According to r2SCAN, ErFe5P3 (space group Pnma) has an Er 5d PDOS at E_F (states/eV/Er atom) of 0.28, a Fe 3d PDOS at E_F (states/eV/Fe atom) of 0.63 and a P 3p PDOS at E_F (states/eV/P atom) of 0.14. At the r2SCAN level, MgMnP (space group Pnma) shows a Mn 3d PDOS at E_F (states/eV/Mn atom) of 0.57 and a P 3p PDOS at E_F (states/eV/P atom) of 0.11. At the r2SCAN level, TaNiAu (space group C2/m) shows a Ta 5d PDOS at E_F (states/eV/Ta atom) of 0.95, a Ni 3d PDOS at E_F (states/eV/Ni atom) of 0.47 and an Au 5d PDOS at E_F (states/eV/Au atom) of 0.072. According to r2SCAN, Ti2MnAu (space group P4/mmm) has a Ti 3d PDOS at E_F (states/eV/Ti atom) of 0.76, a Mn 3d PDOS at E_F (states/eV/Mn atom) of 0.28 and an Au 5d PDOS at E_F (states/eV/Au atom) of 0.12. At the r2SCAN level, Ca2Zn4Ga3Al (space group P-4m2) shows a Ca 3d PDOS at E_F (states/eV/Ca atom) of 0.34, a Zn 3d PDOS at E_F (states/eV/Zn atom) of 0.014, a Ga 4s PDOS at E_F (states/eV/Ga atom) of 0.033, a Ga 4p PDOS at E_F (states/eV/Ga atom) of 0.54 and an Al 3p PDOS at E_F (states/eV/Al atom) of 0.35. At the r2SCAN level, Ca2GaGe3 (space group Cm) shows a Ca 3d PDOS at E_F (states/eV/Ca atom) of 0.31, a Ga 4s PDOS at E_F (states/eV/Ga atom) of 0.079, a Ga 4p PDOS at E_F (states/eV/Ga atom) of 0.25, a Ge 4s PDOS at E_F (states/eV/Ge atom) of 0.054 and a Ge 4p PDOS at E_F (states/eV/Ge atom) of 0.25. According to r2SCAN, Co2Al (space group Cmmm) has a Co 3d PDOS at E_F (states/eV/Co atom) of 0.32 and an Al 3p PDOS at E_F (states/eV/Al atom) of 0.17. According to r2SCAN, Ca2ZrRuO6 (space group P21/c) has a Ca 3d PDOS at E_F (states/eV/Ca atom) of 0.008, a Zr 4d PDOS at E_F (states/eV/Zr atom) of 0.036, a Ru 4d PDOS at E_F (states/eV/Ru atom) of 0.67 and an O 2p PDOS at E_F (states/eV/O atom) of 0.047. According to r2SCAN, CaLaAg2 (space group Fm-3m) has a Ca 3d PDOS at E_F (states/eV/Ca atom) of 0.49, a La 5d PDOS at E_F (states/eV/La atom) of 1.36, a La 4f PDOS at E_F (states/eV/La atom) of 0.16 and an Ag 4d PDOS at E_F (states/eV/Ag atom) of 0.051. According to r2SCAN, Rh2Pd3Pt3 (space group Immm) has a Rh 4d PDOS at E_F (states/eV/Rh atom) of 1.24, a Pd 4d PDOS at E_F (states/eV/Pd atom) of 0.79 and a Pt 5d PDOS at E_F (states/eV/Pt atom) of 1.01. According to r2SCAN, Sr4Rh3C5 (space group C2/m) has a Sr 4d PDOS at E_F (states/eV/Sr atom) of 0.18, a Rh 4d PDOS at E_F (states/eV/Rh atom) of 0.36 and a C 2p PDOS at E_F (states/eV/C atom) of 0.14. According to r2SCAN, BaYAuSi3 (space group Fmmm) has a Ba 5d PDOS at E_F (states/eV/Ba atom) of 0.55, an Y 4d PDOS at E_F (states/eV/Y atom) of 1.06, an Au 5d PDOS at E_F (states/eV/Au atom) of 0.075 and a Si 3p PDOS at E_F (states/eV/Si atom) of 0.16. According to r2SCAN, CoNi2 (space group C2/m) has a Co 3d PDOS at E_F (states/eV/Co atom) of 0.92 and a Ni 3d PDOS at E_F (states/eV/Ni atom) of 1.17. According to r2SCAN+rVV10, Ni2SnTe2 (space group P63/mmc) has a Ni 3d PDOS at E_F (states/eV/Ni atom) of 0.65, a Sn 5s PDOS at E_F (states/eV/Sn atom) of 0.046, a Sn 5p PDOS at E_F (states/eV/Sn atom) of 0.16, a Te 5s PDOS at E_F (states/eV/Te atom) of 0.017 and a Te 5p PDOS at E_F (states/eV/Te atom) of 0.69. At the r2SCAN level, La4CoCd (space group F-43m) shows a La 5d PDOS at E_F (states/eV/La atom) of 0.81, a La 4f PDOS at E_F (states/eV/La atom) of 0.075, a Co 3d PDOS at E_F (states/eV/Co atom) of 0.49 and a Cd 4d PDOS at E_F (states/eV/Cd atom) of 0.010. According to r2SCAN, Ca2Cu3ZnSn4 (space group P-4m2) has a Ca 3d PDOS at E_F (states/eV/Ca atom) of 0.24, a Cu 3d PDOS at E_F (states/eV/Cu atom) of 0.11, a Zn 3d PDOS at E_F (states/eV/Zn atom) of 0.013, a Sn 5s PDOS at E_F (states/eV/Sn atom) of 0.049 and a Sn 5p PDOS at E_F (states/eV/Sn atom) of 0.46.